First-principles data

| Formula | Space group | Functional | Result |
|---|---|---|---|
| tetragonal HfTaW₂C | P4/mmm | PBEsol | density 16.26 g/cm3; energy relative to the most stable decomposition products 155 meV/atom; electronic density of states at the Fermi level N(EF) 0.36 per eV per atom |
| rhombohedral Al₃Se₄ | R3̄m | r²SCAN+rVV10 | density 4.46 g/cm3; energy relative to the most stable decomposition products 122 meV/atom; cohesive energy (E_coh) 3.98 eV atom⁻¹; electronic density of states at the Fermi level N(EF) 0.16 per eV per atom |
| cubic AgS | F4̄3m | r²SCAN | density 5.15 g/cm3; energy relative to the most stable decomposition products 228 meV/atom; cohesive energy (E_coh) 2.77 eV atom⁻¹; electronic density of states at the Fermi level N(EF) 0.94 per eV per atom |
| Rb2Li2Mg3H5F5 | Immm | r²SCAN+rVV10 | density 2.97 g/cm3; energy relative to the most stable decomposition products 34 meV/atom; cohesive energy (E_coh) 3.49 eV atom⁻¹ |